LDA on r2SCAN+rVV10 geometries gives a freestanding (001)-oriented monoclinic ZrO<sub>2</sub> (P21/c) thin film with a thickness of 6 cation layers (2×1 surface cell, unpassivated surfaces, 2 Sm_Zr and 1 V_O per 54 Å² supercell, dopants in the first (outermost) cation layer) (remark: the same calculation in r2SCAN+rVV10 missed its lab check; the doped film is only metastable with the dopants in the middle; includes a rearrangement of a face with the dopants in the middle) an E<sub>seg</sub> relative to the middle of the film (negative means favorable) of -0.639 eV per Sm.